{"formula": "Ba2HoTaO6", "sg": "I4/m, no. 87", "case": "gap: HSE06, wavelength: 589, thickness: 500", "xc": "r2SCAN with independent particles and HSE06's gap, at 589 nm", "remark": "4f levels left out", "refractive index at 589 nm, if that lies below the direct gap": 2.05, "birefringence at 589 nm, if that lies below the direct gap": 0.005}
{"formula": "KAgSe", "sg": "P4/nmm, no. 129", "xc": "r2SCAN+rVV10", "shear modulus [GPa]": 15, "Young's modulus [GPa]": 40}
{"formula": "BaTa7O9", "sg": "P4/mmm, no. 123", "xc": "r2SCAN", "energy of formation [eV per atom]": -2.5}
{"formula": "Rh2TiGe", "sg": "I4/mmm, no. 139", "xc": "r2SCAN, from the Fermi surface", "mean plasma frequency [eV]": 2.93}
{"formula": "Al3SnO6", "sg": "R-3, no. 148", "xc": "r2SCAN", "calculated band gap [eV]": 1.9}
{"formula": "AlVO3", "sg": "R-3, no. 148", "case": "temperature: 300", "xc": "HSE06", "share of the heat-carrying phonons' scattering that is by four-phonon collisions at 300 K by the Boltzmann equation in HSE06 [%]": 2.6, "free path beyond which half of the heat is carried at 300 K by the Boltzmann equation in HSE06 [nm]": 48.0}
{"formula": "MgMnSiO4", "sg": "Pnma", "xc": "r2SCAN+U", "calculated Kane energy of the transition across the least direct gap [eV]": 0.11, "calculated height of the onset of absorption above the band gap [eV]": 1.06, "birefringence at 589 nm": 0.006, "refractive index at 589 nm": 1.77}
{"formula": "Y3Pd2Si3", "sg": "Cmcm, no. 63", "case": "(010)-oriented surface", "xc": "r2SCAN", "surface energy [J/m²]": 1.1}
{"formula": "Ba8In8O19", "sg": "Cm, no. 8", "xc": "BSE on r2SCAN", "linear dichroism of the O K edge [Mb]": 2.29, "depth of the O K edge's first peak under the conduction band by the Bethe-Salpeter equation [eV]": -2.5}
{"formula": "TaRhGa", "sg": "P-62m, no. 189", "xc": "the Boltzmann equation for a metal (on r2SCAN's electron-phonon coupling, with PBEsol's spin-orbit correction)", "mean free path of electrons at 300 K in r2SCAN, with any correction for spin-orbit coupling [nm]": 3.0, "phonon-limited resistivity at 300 K in r2SCAN, with any correction for spin-orbit coupling [μΩ cm]": 90.62, "resistivity at 300 K of a square wire 8 nm wide in r2SCAN, with any correction for spin-orbit coupling [μΩ cm]": 59.1, "Drude lifetime of the electrons at 300 K in r2SCAN, with any correction for spin-orbit coupling [fs]": 5.7, "ratio of the highest to the lowest resistivity by direction": 2.62, "phonon-limited resistivity at 300 K along the best direction [μΩ cm]": 53.27}
{"formula": "Co5Si2B", "sg": "I4/mcm", "xc": "r2SCAN, for the best-conducting or the mean polarisation", "remark": "above a zero of ε1 at 0.76 eV that is too damped to count", "energy of the lowest plasmon for the best-conducting or the mean polarisation [eV]": 21.52}
{"formula": "In3MoO7", "sg": "P21, no. 4", "xc": "r2SCAN+U, with HSE06's ε∞", "static permittivity": 37}
{"formula": "HfTi5C5", "sg": "C2/m", "xc": "r2SCAN", "shear modulus [GPa]": 163, "Young's modulus [GPa]": 392}
{"formula": "zircon-type TiSiO4", "case": "temperature: 300", "xc": "HSE06", "lattice thermal conductivity in its best direction at 300 K by the Boltzmann equation in HSE06 [W/(m K)]": 8.37, "mean lattice thermal conductivity with one isotope of each element at 300 K by the Boltzmann equation in HSE06 [W/(m K)]": 7.94, "share of the heat-carrying phonons' scattering that is by four-phonon collisions at 300 K by the Boltzmann equation in HSE06 [%]": 9.5, "free path beyond which half of the heat is carried at 300 K by the Boltzmann equation in HSE06 [nm]": 9.2, "lattice thermal conductivity along a at 300 K by the Boltzmann equation in HSE06 [W/(m K)]": 8.37, "lattice thermal conductivity along b at 300 K by the Boltzmann equation in HSE06 [W/(m K)]": 8.37}
{"formula": "AcN", "sg": "P63mc, no. 186", "case": "temperature: 300, grain: 2", "xc": "Boltzmann equation in r2SCAN+rVV10", "mean lattice thermal conductivity at 300 K by the Boltzmann equation in r2SCAN [W/(m K)]": 22.19, "lattice thermal conductivity in its worst direction at 300 K by the Boltzmann equation in r2SCAN [W/(m K)]": 19.93, "ratio of the best direction's lattice thermal conductivity to the worst's at 300 K by the Boltzmann equation in r2SCAN": 1.34, "mean width of the phonons, as a share of their frequency, at 300 K by the Boltzmann equation in r2SCAN [%]": 0.89, "share of the lattice thermal conductivity that is tunnelling between modes at 300 K by the Boltzmann equation in r2SCAN [%]": 0.26, "mean lattice thermal conductivity in grains of 2 nm at 300 K by the Boltzmann equation in r2SCAN [W/(m K)]": 1.39}
{"formula": "BaNi10P6", "sg": "Cmce, no. 64", "xc": "r2SCAN", "energy of formation [eV per atom]": -0.7}